Simulation summary

NiAlTeO6 [Pc] by r²SCAN+U → bulk modulus 199 GPa
ZnSiAsP [Cc] by r2SCAN meta-GGA → bulk modulus 85 GPa
Sr3LaMnCrO8 [Amm2] by r²SCAN+U → bulk modulus 147 GPa
Th2SbN2 [I4/mmm] by r2SCAN meta-GGA → bulk modulus 77 GPa
Nd2Sb [I4/mmm] by r²SCAN+rVV10 → bulk modulus 63 GPa
LiMgAg4 [C2/m] by r2SCAN meta-GGA → bulk modulus 69 GPa
Y3ZnS2 [Immm] by r2SCAN meta-GGA → bulk modulus 80 GPa
Ba2NiOsO6 [P-3m1] by r2SCAN meta-GGA → bulk modulus 130 GPa